First-principles data

Sr₂CuFeO₃S (100) (space group P4/nmm, #129), 5.8-Å-thick slab
functional: r2SCAN meta-GGA
γ_surf: 0.94 J/m^2

Ta₁₀W (001) (space group C2/m, #12), 12.3-Å-thick slab
functional: r2SCAN meta-GGA
γ_surf: 2.96 J/m^2

Ti₂Ag (100) (space group I4/mmm, #139), 7.3-Å-thick slab
functional: r2SCAN meta-GGA
γ_surf: 2.05 J/m^2

TiSi2-type RuAl₂ (001), 8.8-Å-thick slab
functional: r2SCAN meta-GGA
γ_surf: 2.06 J/m^2

Mn₄ZnGaC₂ (112̄0) (space group P6̄m2, #187), 4.3-Å-thick slab
functional: BEEF-vdW
remark: doubtful: it includes the strain energy of another functional's geometry
γ_surf: 1.99 J/m^2

Y2HfRh2 (space group P4/mbm), (100) surface, 13.9 Å film
functional: GGA-PBEsol
γ_surf: 1.90 J/m^2

La₂Sc₃ (112̄0) (space group R3̄m, #166), 5.1-Å-thick slab
functional: r2SCAN+SOC
remark: doubtful: it includes the strain energy of another functional's geometry
γ_surf: 1.08 J/m^2

CaScTiPt₂ (100) (space group I4̄m2, #119), 8.7-Å-thick slab
functional: HSE06 hybrid DFT
remark: doubtful: it includes the strain energy of another functional's geometry
γ_surf: 1.35 J/m^2